First-principles data

Formula	Symmetry	System	Functional	Remark	Result	expt.
Ga4Na3KSe6	C2/m, no. 12	-	HSE06	-	calculated band gap 2.13 eV	-
ZnAlAsSe	R3m	-	a search for surface states (r²SCAN)	-	calculated intrusion of empty surface bands into the bulk gap 0.00 eV; calculated intrusion of filled surface bands into the bulk gap 0.00 eV; calculated part of the energy gap E_g taken up by surface states 0.00 eV	-
V2Ba2O7	P-1, no. 2	Ge_V center	the study of a defect (r²SCAN, against HSE06's band edges)	-	defect formation energy at mid-gap under the most favorable growth conditions 1.05 eV	-
AuO2	P42/mnm	-	r2SCAN	-	ΔH_f 0.11 eV/atom	-
Hf6N5	C2/m, no. 12	-	r2SCAN	-	modulus of rigidity 136 GPa; Young's modulus 344 GPa	-
PdNi2	Immm, no. 71	-	r2SCAN	-	total magnetic moment per atom 0.65 μB/atom	-
monoclinic Nb6C5	C2/m	(131) surface	RPBE	-	RPBE-calculated oxygen adsorption energy ΔE_O* -0.964 eV	-
Mg2As2O7·2H2O	P2_1/c, no. 14	Ag_i center	r2SCAN	-	relaxation volume Ω_rel of an interstitial silver atom 11.2 Å3; M_tot(host cell + one Ag atom) − M_tot(host cell) 0.00 Bohr magnetons	-
ordered Mg1.5Hg0.5Ag	P4/mmm, no. 123	-	r²SCAN+rVV10	-	modulus of rigidity 31 GPa; Young's modulus 81 GPa	-
ZnGeTeO6	P4_2nm, no. 102	-	the study of doping limits (r²SCAN, against HSE06's band edges)	-	p-type dopability limit above the valence band edge 1.68 eV; n-type doping limit below the conduction band minimum -0.22 eV	-
CuHfGe	P-62m, no. 189	-	r2SCAN	-	crystal density 11.01 g cm⁻³; formation energy with respect to competing phases 89 meV atom⁻¹; energy of cohesion 5.17 eV/atom; DOS at E_F 0.60 per eV per atom	-
AgBaSF	P4/nmm, no. 129	-	evGW0	-	calculated band gap 3.03 eV	-
Y2La2O	P4/mmm, no. 123	-	r2SCAN	-	modulus of rigidity 32 GPa; Young's modulus 79 GPa	-
ZnSiO3	Ibam, no. 72	N_i center	the study of a defect (r²SCAN, against HSE06's band edges)	-	defect formation energy at mid-gap under the most favorable growth conditions 4.98 eV; interstitial E_f at E_F = E_g/2 (elemental chemical potential) 3.95 eV	-
Zn27O26Se(110) surface	F-43m, no. 216	-	r2SCAN	-	surface energy 0.98 J m⁻²	-
Al4CoGd2Ge2	I4/mmm, no. 139	-	r2SCAN	-	v_F (rms) 4.88 10⁵ m/s; ħω_p,a 3.12 eV; plasma energy along the b direction 3.12 eV; ħω_p,c 1.37 eV	-
Ga2MoO6	P42/mnm	interstitial Li	r2SCAN	-	relaxation volume Ω_rel of an interstitial lithium atom 5.0 Å3; M_tot(host cell + one Li atom) − M_tot(host cell) 0.00 Bohr magnetons	-
CdMgTeSe	R3m, no. 160	-	an optimally tuned hybrid with spin-orbit coupling	-	calculated band gap 2.07 eV	-
SnRh4Sr2Sb3	P-4m2, no. 115	-	r2SCAN	the magnetic order is undecided	total magnetic moment per atom 0.06 μB/atom	-
Y3O4Br	Cmcm	-	PBEsol, at the ground state's structure	-	Ce(III) 5d level depth below E_C (est.) 0.18 eV	-
GaCo4Nd	P6/mmm, no. 191	-	r2SCAN	-	volume per atom 14.9 A^3/atom	-
WK2O4	C2/m, no. 12	-	r²SCAN+rVV10	-	ΔH_f -2.39 eV/atom	formation enthalpy = -1510.3 kJ/mol
Ga4CdSb4S	Cm, no. 8	-	r2SCAN	-	volume per atom 28.1 A^3/atom	-
Sc2YSbTe3	P2_1/m, no. 11	-	r²SCAN+rVV10	-	total magnetic moment per atom 0.00 μB/atom	-